Relaxed structures from a DFT study of interstitial Ta at the perfect 60° dislocation in Si (Fd-3m)

They can include metastable forms and reference structures, such as a clean host or a free molecule. Learned potentials proposed many of the starting structures, and made any amorphous part.

The defect in the dipole's cell (Si576Ta, charge +1), relaxed in r2SCAN:
577
Lattice="18.2425 -18.9558 -1.0481 21.6862 18.9558 0.6063 0 0 15.3992" pbc="T T T"
Si 23.806 -0.368 -0.217
Si 25.948 0.456 -0.183
Si 17.619 -2.76 -0.065
Si 24.239 -2.696 -0.064
Si 19.822 -16.198 0.008
Si 22.108 -15.4 0.021
Ta 26.807 -4.164 0.016
Si 15.472 -3.599 0.005
Si 22.071 -3.57 -0.042
Si 15.483 -15.428 0.063
Si 15.635 -13.079 0.132
Si 22.272 -13.03 0.07
Si 24.549 -12.271 0.113
Si 17.841 -12.249 0.087
Si 17.886 -9.89 0.106
Si 24.578 -9.87 0.108
Si 20.097 -9.085 0.082
Si 13.496 -6.836 0.143
Si 20.032 -6.723 0.054
Si 15.637 -5.951 0.086
Si 22.24 -5.925 0.062
Si 11.298 -3.18 0.14
Si 13.537 -9.154 0.173
Si 26.854 -9.118 0.15
Si 26.885 -6.695 0.181
Si 29.205 -5.776 0.248
Si 11.337 -9.886 0.34
Si 29.248 -3.346 0.323
Si 31.628 -2.612 0.344
Si 10.891 -0.932 0.329
Si 32.245 -0.294 0.441
Si 9.128 -6.144 0.48
Si 38.797 -0.424 0.51
Si 34.52 0.409 0.513
Si 6.913 -6.785 0.602
Si 9.143 -3.858 0.585
Si 34.95 2.741 0.725
Si 4.992 -2.746 0.754
Si 30.785 3.832 0.893
Si 33.02 6.763 0.877
Si 5.435 -0.411 0.967
Si 7.71 0.309 1.037
Si 1.147 0.414 0.972
Si 30.804 6.12 0.997
Si 29.039 0.891 1.138
Si 8.399 2.619 1.133
Si 28.597 9.865 1.137
Si 28.63 3.145 1.33
Si 10.841 3.286 1.342
Si 10.845 5.74 1.297
Si 26.439 6.812 1.329
Si 13.096 9.055 1.325
Si 26.399 9.132 1.303
Si 24.305 13.068 1.347
Si 17.677 5.911 1.432
Si 24.293 5.941 1.39
Si 13.097 6.63 1.363
Si 19.888 6.71 1.428
Si 19.839 9.073 1.4
Si 15.351 9.857 1.378
Si 22.049 9.879 1.375
Si 22.099 12.238 1.395
Si 15.4 12.25 1.38
Si 17.672 13.019 1.415
Si 24.46 15.419 1.417
Si 15.62 2.724 1.494
Si 22.302 2.755 1.53
Si 17.827 3.546 1.511
Si 24.451 3.589 1.47
Si 17.841 15.386 1.464
Si 20.124 16.189 1.475
Si 13.973 -0.458 1.673
Si 20.53 -0.409 1.719
Si 16.11 0.388 1.66
Si 22.703 0.413 1.712
Si 27.171 -0.301 1.763
Si 18.757 -15.398 1.944
Si 18.742 -3.568 1.879
Si 14.373 -2.809 1.925
Si 20.923 -2.757 1.862
Si 16.52 -16.236 1.967
Si 18.928 -13.037 2.001
Si 21.168 -12.236 1.997
Si 21.218 -9.867 2.007
Si 16.791 -9.099 2.036
Si 23.459 -9.076 2.03
Si 16.73 -6.746 2.013
Si 23.41 -6.695 1.989
Si 18.912 -5.927 1.971
Si 12.362 -3.909 2.045
Si 25.494 -3.475 1.977
Si 14.572 -12.264 2.066
Si 14.608 -9.928 2.094
Si 27.984 -9.923 2.122
Si 12.434 -6.191 2.121
Si 25.658 -5.922 2.086
Si 27.858 -2.583 2.109
Si 30.254 -6.654 2.202
Si 10.236 -9.165 2.303
Si 32.534 -5.891 2.258
Si 32.658 -3.505 2.302
Si 35.002 -2.761 2.35
Si 31.163 0.703 2.269
Si 10.229 -6.865 2.365
Si 35.504 -0.429 2.437
Si 5.866 -5.964 2.55
Si 8.125 -2.952 2.545
Si 37.774 0.382 2.454
Si 5.939 -3.637 2.646
Si 33.951 3.611 2.669
Si 10.845 -0.899 2.774
Si 31.745 2.93 2.761
Si 34.052 5.941 2.773
Si 2.19 -0.397 2.897
Si 4.478 0.406 2.936
Si 8.567 -0.67 2.958
Si 4.951 2.743 2.994
Si 29.715 6.826 2.972
Si 29.697 9.129 3.034
Si 7.298 3.463 3.06
Si 7.418 5.856 3.095
Si 27.551 6.044 3.236
Si 9.707 6.594 3.196
Si 11.977 9.88 3.243
Si 25.311 9.933 3.222
Si 12.148 2.623 3.322
Si 14.288 5.874 3.309
Si 16.522 6.689 3.345
Si 23.19 6.73 3.315
Si 16.487 9.068 3.312
Si 23.138 9.084 3.292
Si 18.724 9.859 3.325
Si 18.779 12.227 3.337
Si 25.346 12.26 3.257
Si 21.018 13.03 3.33
Si 25.552 2.803 3.411
Si 14.394 3.492 3.383
Si 21.17 3.561 3.438
Si 27.644 3.717 3.364
Si 21.006 5.919 3.358
Si 21.194 15.39 3.389
Si 23.437 16.22 3.37
Si 12.687 0.304 3.501
Si 18.989 2.749 3.457
Si 17.217 -0.423 3.627
Si 19.379 0.402 3.617
Si 23.92 -0.365 3.659
Si 26.093 0.497 3.686
Si 22.094 -3.557 3.803
Si 17.627 -2.766 3.795
Si 19.821 -16.196 3.859
Si 15.465 -15.431 3.9
Si 22.103 -15.394 3.871
Si 22.271 -13.028 3.921
Si 17.839 -12.251 3.935
Si 20.1 -9.084 3.931
Si 20.046 -6.719 3.897
Si 15.636 -5.957 3.943
Si 22.26 -5.921 3.905
Si 15.482 -3.603 3.851
Si 11.22 -3 3.854
Si 24.303 -2.714 3.866
Si 15.629 -13.077 3.97
Si 24.545 -12.267 3.961
Si 17.887 -9.891 3.954
Si 24.596 -9.874 3.962
Si 26.856 -9.089 4.029
Si 13.509 -6.874 4.049
Si 26.873 -6.671 4.003
Si 29.124 -3.35 4.032
Si 13.542 -9.184 4.053
Si 29.112 -5.785 4.079
Si 11.336 -9.906 4.195
Si 31.53 -2.646 4.208
Si 32.064 -0.307 4.209
Si 9.137 -6.097 4.317
Si 34.407 0.409 4.325
Si 6.923 -6.757 4.443
Si 9.135 -3.799 4.41
Si 38.808 -0.43 4.366
Si 5.017 -2.748 4.62
Si 34.922 2.734 4.56
Si 33.013 6.741 4.735
Si 1.135 0.419 4.816
Si 30.799 3.783 4.769
Si 5.536 -0.423 4.857
Si 30.8 6.082 4.86
Si 7.879 0.288 4.975
Si 8.431 2.625 4.994
Si 28.601 9.89 4.982
Si 26.426 6.856 5.125
Si 26.396 9.167 5.123
Si 10.855 3.296 5.199
Si 10.849 5.746 5.153
Si 24.296 5.947 5.235
Si 13.102 6.626 5.219
Si 13.1 9.046 5.185
Si 15.352 9.855 5.231
Si 22.05 9.88 5.224
Si 15.407 12.246 5.237
Si 22.101 12.24 5.246
Si 24.311 13.063 5.208
Si 15.608 2.725 5.341
Si 28.714 2.982 5.32
Si 24.446 3.593 5.324
Si 17.673 5.908 5.283
Si 19.885 6.71 5.279
Si 19.838 9.074 5.251
Si 17.676 13.014 5.267
Si 17.844 15.379 5.317
Si 24.475 15.418 5.28
Si 20.124 16.185 5.323
Si 22.299 2.759 5.374
Si 17.822 3.541 5.361
Si 13.839 -0.503 5.495
Si 20.547 -0.411 5.55
Si 16.005 0.377 5.494
Si 22.709 0.416 5.537
Si 18.758 -3.572 5.729
Si 20.94 -2.758 5.715
Si 27.253 -0.322 5.677
Si 16.505 -16.233 5.81
Si 18.748 -15.402 5.793
Si 21.163 -12.241 5.848
Si 23.419 -6.708 5.841
Si 18.928 -5.93 5.819
Si 12.288 -3.74 5.808
Si 25.565 -3.521 5.789
Si 14.374 -2.811 5.762
Si 18.923 -13.042 5.851
Si 14.593 -12.276 5.921
Si 21.215 -9.873 5.857
Si 16.799 -9.096 5.887
Si 23.455 -9.088 5.877
Si 16.744 -6.742 5.862
Si 12.385 -6.065 5.937
Si 25.656 -5.901 5.886
Si 27.805 -2.64 5.878
Si 14.628 -9.951 5.954
Si 27.985 -9.929 5.971
Si 30.248 -6.629 6.021
Si 10.239 -9.146 6.143
Si 32.533 -5.876 6.102
Si 32.659 -3.486 6.137
Si 10.219 -6.843 6.204
Si 34.999 -2.757 6.195
Si 35.465 -0.419 6.247
Si 31.372 0.653 6.223
Si 37.752 0.385 6.285
Si 5.884 -5.958 6.405
Si 8.186 -2.951 6.418
Si 29.094 0.884 6.403
Si 5.983 -3.628 6.511
Si 33.999 3.622 6.533
Si 31.812 2.937 6.633
Si 34.072 5.949 6.628
Si 2.17 -0.394 6.727
Si 4.439 0.417 6.746
Si 4.95 2.748 6.836
Si 29.707 6.848 6.812
Si 8.768 -0.726 6.915
Si 7.298 3.478 6.901
Si 7.419 5.865 6.941
Si 29.7 9.148 6.874
Si 27.572 3.894 7.128
Si 27.501 6.176 7.054
Si 9.71 6.597 7.052
Si 23.143 9.089 7.141
Si 11.972 9.894 7.087
Si 25.328 9.911 7.082
Si 25.365 12.248 7.112
Si 12.149 2.593 7.18
Si 25.559 2.798 7.248
Si 14.391 3.48 7.239
Si 14.285 5.863 7.165
Si 21.012 5.922 7.206
Si 16.518 6.684 7.196
Si 23.196 6.737 7.162
Si 16.485 9.064 7.164
Si 18.722 9.857 7.176
Si 18.777 12.224 7.19
Si 21.014 13.027 7.181
Si 21.186 15.386 7.238
Si 23.422 16.224 7.212
Si 18.991 2.75 7.305
Si 21.172 3.563 7.285
Si 17.215 -0.418 7.44
Si 12.749 0.278 7.424
Si 19.389 0.403 7.444
Si 23.824 -0.397 7.499
Si 25.963 0.447 7.501
Si 17.622 -2.76 7.632
Si 19.821 -16.2 7.708
Si 22.107 -15.402 7.721
Si 15.473 -3.598 7.703
Si 22.107 -3.561 7.658
Si 24.315 -2.737 7.66
Si 15.481 -15.432 7.764
Si 15.635 -13.081 7.832
Si 22.272 -13.034 7.771
Si 17.841 -12.25 7.787
Si 24.547 -12.272 7.813
Si 17.888 -9.891 7.805
Si 24.596 -9.877 7.811
Si 20.099 -9.086 7.781
Si 13.497 -6.834 7.843
Si 20.048 -6.723 7.75
Si 26.854 -6.657 7.835
Si 15.638 -5.95 7.785
Si 22.26 -5.926 7.751
Si 11.296 -3.18 7.84
Si 13.539 -9.152 7.872
Si 26.854 -9.081 7.871
Si 29.104 -5.758 7.911
Si 29.113 -3.302 7.866
Si 11.339 -9.882 8.039
Si 10.891 -0.932 8.029
Si 31.552 -2.634 8.057
Si 32.233 -0.324 8.144
Si 9.127 -6.142 8.18
Si 38.796 -0.425 8.21
Si 34.507 0.398 8.215
Si 6.913 -6.783 8.301
Si 9.142 -3.857 8.285
Si 34.948 2.733 8.426
Si 4.992 -2.746 8.453
Si 30.792 3.842 8.593
Si 33.024 6.769 8.576
Si 5.435 -0.411 8.667
Si 7.709 0.309 8.737
Si 1.147 0.412 8.672
Si 30.809 6.128 8.697
Si 29.046 0.918 8.848
Si 8.399 2.619 8.833
Si 28.597 9.867 8.837
Si 28.636 3.166 9.033
Si 10.841 3.286 9.043
Si 10.844 5.738 9
Si 26.436 6.82 9.031
Si 13.094 9.054 9.029
Si 26.398 9.138 9.004
Si 24.306 13.067 9.046
Si 17.678 5.911 9.131
Si 24.291 5.947 9.086
Si 13.096 6.629 9.066
Si 19.887 6.712 9.125
Si 19.84 9.074 9.099
Si 15.349 9.858 9.079
Si 22.05 9.88 9.073
Si 22.101 12.238 9.094
Si 15.4 12.252 9.082
Si 17.672 13.019 9.117
Si 24.461 15.419 9.115
Si 15.62 2.723 9.194
Si 22.299 2.764 9.222
Si 17.826 3.546 9.209
Si 24.449 3.597 9.159
Si 17.842 15.387 9.166
Si 20.125 16.188 9.176
Si 13.972 -0.458 9.371
Si 20.528 -0.407 9.416
Si 16.11 0.387 9.359
Si 22.697 0.424 9.399
Si 27.182 -0.283 9.455
Si 18.756 -15.399 9.644
Si 18.746 -3.569 9.573
Si 25.567 -3.505 9.603
Si 14.372 -2.808 9.622
Si 20.927 -2.754 9.551
Si 16.52 -16.237 9.667
Si 18.927 -13.038 9.701
Si 21.166 -12.237 9.696
Si 21.218 -9.87 9.706
Si 16.792 -9.098 9.735
Si 23.456 -9.081 9.723
Si 16.733 -6.745 9.71
Si 23.42 -6.701 9.689
Si 18.917 -5.928 9.664
Si 25.656 -5.888 9.731
Si 12.361 -3.909 9.744
Si 27.795 -2.593 9.722
Si 14.574 -12.263 9.765
Si 14.608 -9.926 9.793
Si 27.98 -9.924 9.814
Si 12.434 -6.191 9.82
Si 30.234 -6.618 9.862
Si 10.236 -9.164 10.002
Si 32.526 -5.882 9.953
Si 32.65 -3.497 9.987
Si 34.996 -2.761 10.049
Si 31.169 0.711 9.963
Si 10.229 -6.864 10.065
Si 35.504 -0.43 10.135
Si 5.866 -5.963 10.25
Si 8.124 -2.951 10.246
Si 37.772 0.382 10.154
Si 5.938 -3.637 10.347
Si 33.954 3.613 10.367
Si 10.845 -0.899 10.474
Si 31.75 2.935 10.458
Si 34.054 5.943 10.472
Si 2.191 -0.398 10.596
Si 4.479 0.406 10.636
Si 8.567 -0.669 10.658
Si 4.952 2.743 10.694
Si 29.715 6.828 10.672
Si 29.697 9.131 10.734
Si 7.298 3.465 10.76
Si 7.42 5.856 10.794
Si 27.548 6.052 10.937
Si 9.71 6.596 10.9
Si 11.967 9.902 10.932
Si 25.31 9.936 10.924
Si 12.149 2.621 11.022
Si 14.289 5.873 11.009
Si 16.523 6.688 11.044
Si 23.188 6.733 11.013
Si 16.489 9.067 11.01
Si 23.137 9.086 10.991
Si 18.726 9.858 11.025
Si 18.782 12.226 11.036
Si 25.346 12.262 10.958
Si 21.02 13.029 11.03
Si 25.54 2.823 11.102
Si 14.395 3.491 11.084
Si 21.167 3.568 11.131
Si 27.638 3.727 11.062
Si 21.004 5.924 11.055
Si 21.197 15.389 11.088
Si 23.439 16.22 11.07
Si 12.688 0.303 11.201
Si 18.988 2.751 11.155
Si 17.216 -0.423 11.326
Si 23.902 -0.342 11.343
Si 19.378 0.404 11.315
Si 24.278 -2.692 11.416
Si 26.069 0.523 11.359
Si 15.482 -3.604 11.548
Si 22.082 -3.553 11.502
Si 17.626 -2.766 11.488
Si 19.822 -16.196 11.558
Si 15.465 -15.431 11.6
Si 22.104 -15.393 11.57
Si 22.271 -13.027 11.619
Si 17.839 -12.251 11.634
Si 20.097 -9.082 11.627
Si 20.041 -6.717 11.595
Si 15.636 -5.958 11.64
Si 22.255 -5.919 11.593
Si 11.22 -3 11.554
Si 15.628 -13.077 11.67
Si 24.545 -12.264 11.659
Si 17.885 -9.89 11.653
Si 24.592 -9.87 11.658
Si 26.85 -9.076 11.715
Si 13.509 -6.876 11.747
Si 26.854 -6.649 11.685
Si 29.095 -3.302 11.724
Si 13.539 -9.187 11.752
Si 29.096 -5.752 11.763
Si 11.333 -9.911 11.895
Si 31.524 -2.633 11.893
Si 32.065 -0.299 11.904
Si 9.137 -6.098 12.017
Si 34.408 0.411 12.023
Si 6.923 -6.757 12.143
Si 9.135 -3.799 12.11
Si 38.81 -0.43 12.064
Si 5.017 -2.748 12.32
Si 34.922 2.736 12.259
Si 33.008 6.735 12.434
Si 1.137 0.419 12.515
Si 30.786 3.771 12.465
Si 5.536 -0.422 12.557
Si 30.792 6.073 12.558
Si 7.88 0.289 12.675
Si 8.432 2.625 12.693
Si 28.6 9.89 12.682
Si 10.851 5.743 12.849
Si 26.425 6.857 12.828
Si 26.395 9.168 12.826
Si 10.856 3.294 12.9
Si 24.293 5.952 12.934
Si 13.101 6.632 12.914
Si 13.097 9.057 12.871
Si 15.353 9.855 12.927
Si 22.05 9.879 12.925
Si 15.407 12.246 12.924
Si 22.101 12.239 12.947
Si 24.311 13.064 12.909
Si 15.609 2.724 13.041
Si 28.7 2.955 13.011
Si 24.438 3.6 13.022
Si 17.674 5.908 12.983
Si 19.886 6.708 12.98
Si 19.839 9.072 12.951
Si 17.677 13.014 12.963
Si 17.848 15.379 13.009
Si 24.476 15.418 12.98
Si 20.127 16.185 13.022
Si 22.29 2.772 13.067
Si 17.823 3.541 13.061
Si 13.84 -0.504 13.195
Si 20.543 -0.407 13.249
Si 16.006 0.376 13.194
Si 22.698 0.435 13.224
Si 18.748 -3.57 13.427
Si 25.328 -3.496 13.389
Si 20.928 -2.755 13.41
Si 27.163 -0.315 13.352
Si 16.506 -16.231 13.509
Si 18.75 -15.401 13.492
Si 21.164 -12.239 13.547
Si 23.38 -6.698 13.55
Si 18.923 -5.927 13.517
Si 25.599 -5.868 13.54
Si 12.289 -3.741 13.507
Si 14.375 -2.812 13.461
Si 27.706 -2.616 13.54
Si 18.923 -13.04 13.551
Si 14.589 -12.279 13.62
Si 21.209 -9.87 13.555
Si 27.993 -9.925 13.642
Si 16.797 -9.097 13.586
Si 23.448 -9.08 13.571
Si 16.741 -6.743 13.561
Si 12.385 -6.066 13.637
Si 14.625 -9.953 13.653
Si 30.252 -6.616 13.694
Si 10.238 -9.149 13.843
Si 32.539 -5.88 13.792
Si 32.668 -3.491 13.806
Si 10.22 -6.845 13.904
Si 35.007 -2.755 13.888
Si 35.468 -0.416 13.943
Si 31.354 0.65 13.916
Si 37.756 0.386 13.983
Si 5.883 -5.958 14.105
Si 8.187 -2.951 14.119
Si 29.064 0.835 14.088
Si 5.984 -3.628 14.211
Si 33.991 3.618 14.231
Si 31.801 2.932 14.331
Si 34.067 5.944 14.327
Si 2.17 -0.393 14.427
Si 4.439 0.418 14.446
Si 4.951 2.749 14.535
Si 29.706 6.844 14.511
Si 8.769 -0.727 14.615
Si 7.298 3.48 14.601
Si 7.419 5.867 14.637
Si 29.7 9.145 14.574
Si 9.711 6.596 14.746
Si 27.57 3.877 14.824
Si 27.503 6.164 14.751
Si 23.143 9.088 14.843
Si 11.977 9.904 14.778
Si 25.328 9.911 14.784
Si 25.364 12.248 14.814
Si 12.151 2.591 14.88
Si 25.547 2.802 14.949
Si 14.391 3.481 14.937
Si 14.285 5.866 14.86
Si 21.013 5.92 14.909
Si 16.518 6.684 14.895
Si 23.197 6.735 14.865
Si 16.485 9.064 14.861
Si 18.722 9.856 14.875
Si 18.776 12.223 14.887
Si 21.013 13.026 14.88
Si 21.186 15.386 14.937
Si 23.422 16.225 14.913
Si 18.991 2.75 15.006
Si 21.173 3.561 14.99
Si 17.215 -0.418 15.142
Si 12.751 0.277 15.124
Si 19.389 0.403 15.146
